First-principles data

Formula	Symmetry	Case	Theory	Lowest q = 0 optical phonon frequency ν$_{opt}$ (minus sign if imaginary) [cm-1]
TiTaCo$_2$Si$_2$	Amm2	(010) biaxial strain, ε = -2.4%	DFT-PBEsol	104.4
RbTlO	R3m	-	DFT (LDA)	69.20